Calculated properties

[rev-vdW-DF2] Ti(NH)Br2 adsorbed on the N/Ti-terminated TiN(100) surface: d(N–H) in the adsorbate = 1.02 angstrom
[rev-vdW-DF2] MoO2(NH2)Br on β-Mo2N(001) with both Mo and N atoms in the terminating layer: d(N–H) in the adsorbate = 1.02 angstrom, length of the longest Mo-O bond within the adsorbed species = 1.86 angstrom
[rev-vdW-DF2] Hf(NH2)I2 adsorbed on the Hf/N-terminated HfN(100) surface: d(N–H) in the adsorbate = 1.03 angstrom